Simulation summary

At the r²SCAN, from the Fermi surface level, Ta3Al (space group Cmcm, #63) shows a mean plasma frequency of 2.89 eV.
At the r²SCAN+rVV10, from the Fermi surface level, MgCd (space group Pmma) shows a mean plasma frequency of 6.71 eV.
At the r²SCAN+rVV10, from the Fermi surface level, ZrHSe (space group P-6m2, #187) shows a mean plasma frequency of 5.81 eV.
According to r²SCAN+rVV10, from the Fermi surface, Bi2Ta3S6 (space group P6_3/mcm, #193) has a mean plasma frequency of 2.51 eV.
According to r²SCAN, from the Fermi surface, Pd2BiPo (space group P-6m2, #187) has a mean plasma frequency of 5.77 eV.
At the r²SCAN, from the Fermi surface level, LaHfN2 (space group R-3m, #166) shows a mean plasma frequency of 5.29 eV.
At the r²SCAN, from the Fermi surface level, InO (space group Pm-3m) shows a mean plasma frequency of 5.99 eV.
At the r²SCAN, from the Fermi surface level, Sc2AsSe (space group P6_3/mmc, #194) shows a mean plasma frequency of 3.59 eV.
At the r²SCAN, from the Fermi surface level, Ti3MoN4 (space group Pm-3m, #221) shows a mean plasma frequency of 7.48 eV.
At the r²SCAN, from the Fermi surface level, Ra2Al (space group C2/m, #12) shows a mean plasma frequency of 2.09 eV.
According to r²SCAN, from the Fermi surface, Ba5Al5Pb (space group P-6m2, #187) has a mean plasma frequency of 2.27 eV.
At the r²SCAN, from the Fermi surface level, Zr3Se4 (space group Cmmm, #65) shows a mean plasma frequency of 4.35 eV.
According to r²SCAN, from the Fermi surface, SrAuAs (space group P6_3/mmc, #194) has a mean plasma frequency of 1.25 eV.
According to r²SCAN, from the Fermi surface, Nb3Bi (space group Pm-3n, #223) has a mean plasma frequency of 2.13 eV.
At the r²SCAN, from the Fermi surface level, ScHfN2 (space group P6_3/mmc, #194) shows a mean plasma frequency of 4.20 eV.
At the r²SCAN, from the Fermi surface level, La2GaAs (space group Cmcm, #63) shows a mean plasma frequency of 2.15 eV.
According to r²SCAN, from the Fermi surface, Hf2BN (space group Cmcm, #63) has a mean plasma frequency of 4.28 eV.
According to r²SCAN, from the Fermi surface, HfTi2C (space group C2/m, #12) has a mean plasma frequency of 2.13 eV.
At the r²SCAN, from the Fermi surface level, Y3C2 (space group P-3m1, #164) shows a mean plasma frequency of 2.16 eV.
According to r²SCAN, from the Fermi surface, Ta2Au (space group P42/mnm) has a mean plasma frequency of 2.57 eV.
At the r²SCAN, from the Fermi surface level, Mg4AuSn (space group Pnma) shows a mean plasma frequency of 4.65 eV.
According to r²SCAN+rVV10, from the Fermi surface, SbSe2 (space group P-3m1) has a mean plasma frequency of 3.77 eV.
At the r²SCAN, from the Fermi surface level, Ti2NbBi (space group P4_2/mmc, #131) shows a mean plasma frequency of 2.92 eV.
At the r²SCAN, from the Fermi surface level, LiHf3N4 (space group I4/mmm) shows a mean plasma frequency of 5.01 eV.
According to r²SCAN, from the Fermi surface, Mo2CrB2 (space group P4/mbm, #127) has a mean plasma frequency of 3.05 eV.
According to r²SCAN, from the Fermi surface, Ni2In3 (space group P-3m1, #164) has a mean plasma frequency of 5.15 eV.
According to r²SCAN, from the Fermi surface, Pd8Te (space group I4/mmm, #139) has a mean plasma frequency of 4.30 eV.
At the r²SCAN, from the Fermi surface level, SbTe2 (space group P-3m1, #164) shows a mean plasma frequency of 7.37 eV.
According to r²SCAN, from the Fermi surface, zirconium pentatelluride (space group Cmcm, #63) has a mean plasma frequency of 0.74 eV.
According to r²SCAN, from the Fermi surface, Pd5ZnP (space group P4/mmm) has a mean plasma frequency of 4.70 eV.
At the r²SCAN, from the Fermi surface level, HfZr3C2 (space group R-3m, #166) shows a mean plasma frequency of 2.87 eV.
At the r²SCAN+rVV10, from the Fermi surface level, HoAu3Al7 (space group R-3c) shows a mean plasma frequency of 3.58 eV.